Calculated properties

Q: What does rev-vdW-DF2 give for an ordered monolayer of the sulfonic acid C6H6O3S (R-SO3H → RSO3* + ½ H2, R = phenyl) on bare Co(0001) (4.76 molecules per nm², 2 per cell) (remark: this kind of calculation missed its lab check; such changes were mostly too negative)?
A: The Φ_coated − Φ_uncoated is -2.73 eV.

Task: estimate the r²SCAN + T-matrix and Boltzmann transport result for interstitial Zn in wurtzite GaN (P63mc) (neutral, 1e20 defects/cm³) (remark: this method missed its lab check).
Answer: in-plane (⊥ c) lattice thermal conductivity at room temperature 103 W m-1 K-1 and κ_L ∥ c at room temperature 93.0 W m-1 K-1

Q: What does r²SCAN give for Cl at an interstitial site in amorphous Ga-Zn oxide (Ga:Zn = 5:1 at. ratio) (at a site hosting a chloride anion at q = -1, Cl coordinated to two Zn (2.24 Å, 2.45 Å), E_F = E_C, ½Cl2 reference) (remark: a learned potential made the glass; not checked against measurements; one site in one model; includes a lasting rearrangement of the glass)?
A: The defect formation energy E^f[X^q] for q = -1 is -1.24 eV.

Q: What does r²SCAN + T-matrix and Boltzmann transport give for a B-on-O substitution in wurtzite BeO (direction-averaged, q = -3, n_def = 1e20 cm⁻³, carrier-phonon scattering not included) (remark: this method missed its lab check on dopants that give free carriers; the defect's scattering is probably a little low)?
A: The phonon thermal conductivity at room temperature with defect-induced force-constant changes but no mass difference is 134 W m-1 K-1.